Simulation summary

| Formula | Space group | System | Method | Nearest-neighbor Re-O distance (charge state +3) [Å] | Displacement of Re from the lattice site in charge state +3 [Å] | Nearest-neighbor Re-O distance (charge state +2) [Å] | Displacement of Re from the lattice site in charge state +2 [Å] | Nearest-neighbor Re-O distance (charge state +1) [Å] | Displacement of Re from the lattice site in charge state +1 [Å] |
|---|---|---|---|---|---|---|---|---|---|
| MgAl2O4 spinel | Fd-3m | Re on Al's site | HSE06 | 1.85 | 0.00 | 1.94 | 0.00 | 2.01 | 0.00 |